DFT results

rev-vdW-DF2//r2SCAN+rVV10 predicts that the reaction MoCl5 → MoCl4* + Cl* at a full inhibitor layer of acetic acid (bound by AcOH + OH* → C2H3O2* + H2O; 3.4 per nm²), less one molecule per cell, on amorphous WO3 with 4.1 OH per nm² (a model of tungsten's native oxide) (1.46 nm² cell) (remark: not checked against measurements; one patch of a glass that a learned potential made) has a ΔE, separated reactants → adsorbed products of -1.09 eV.
optB88-vdW//r2SCAN+rVV10 gives the reaction MoOCl4 → MoCl2* + O* + Cl* + Cl* (in which further bonds part too) on O-precovered W(110) (θ = 0.5 ML, threefold hollows, 2×1 structure) (1.13 nm² cell) (remark: not checked against measurements) a ΔE, separated reactants → adsorbed products of -4.28 eV.
rev-vdW-DF2//r2SCAN+rVV10 gives the reaction O-H* + Y(MeCp)3 → O-Y(MeCp)2* + MeCpH (Y(MeCp)3 = tris(methylcyclopentadienyl)yttrium) at a full inhibitor layer of (dimethylamino)trimethylsilane (bound by SiMe3(NMe2) + H* → SiC3H9* + C2H7N; 2.5 per nm²) on a-HfO₂ with an OH site density of 6.7 sites/nm² (1.19 nm² cell) (remark: not checked against measurements; a surface atom is drawn up, over an unknown barrier; one patch of a glass that a learned potential made) a ΔE, separated reactants → adsorbed products of 1.13 eV and a ΔEr for non-interacting reactants going to non-interacting products of 1.80 eV.
RPBE//r2SCAN+rVV10 gives the reaction CoCp2 → C10H9Co* + H* (by C-H scission; CoCp2 = bis(cyclopentadienyl)cobalt) on clean Mo(110) surface (1.12 nm² cell) (remark: not checked against measurements) a ΔE, separated reactants → adsorbed products, annealed surface of -2.07 eV.
rev-vdW-DF2//r2SCAN+rVV10 predicts that the reaction MoCl5 → MoCl4* + Cl* at a full inhibitor layer of aniline (bound by aniline + OH* → C6H6N* + H2O; 3.3 per nm²) on hydroxylated h-La₂O₃(0001) with 10.0 OH nm⁻² (1.20 nm² cell) (remark: not checked against measurements; a surface atom is drawn up, over an unknown barrier; other bonds change too; the inhibitors move aside, over an unknown barrier; the slab has a lower form; the surface has many forms, and lower ones may exist) has a ΔE, separated reactants → adsorbed products of -0.53 eV.
optB88-vdW//r2SCAN+rVV10 gives the reaction [C6H5N]H* + HfCl4 → [C6H5N]HfCl3* + HCl at a full inhibitor layer of aniline (bound by aniline → C6H6N* + ½ H2; 3.4 per nm²) on clean tungsten-terminated WC(0001) (0.88 nm² cell) (remark: not checked against measurements; the layer has a lower form) a ΔEr for non-interacting reactants going to non-interacting products of 0.61 eV.
RPBE//r2SCAN+rVV10 predicts that the reaction Ru(EtCp)2 → Ru(EtCp)* + EtCp* (Ru(EtCp)2 = bis(ethylcyclopentadienyl)ruthenium) on pristine (100) surface of TiC (1.21 nm² cell) (remark: not checked against measurements) has a ΔE, separated reactants → adsorbed products, annealed surface of 1.32 eV.
optB88-vdW//r2SCAN+rVV10 gives the reaction [C5H14NSi]* + CoCp(CO)2 → C5H5* + [C5H14NSi]Co(CO)2* (CoCp(CO)2 = dicarbonyl(cyclopentadienyl)cobalt) at a full inhibitor layer of (dimethylamino)trimethylsilane (bound by SiMe3(NMe2) → SiC5H14N* + ½ H2; 2.0 per nm²) on clean Co(0001) surface (1.47 nm² cell) (remark: not checked against measurements) a ΔE, separated reactants → adsorbed products of -1.21 eV.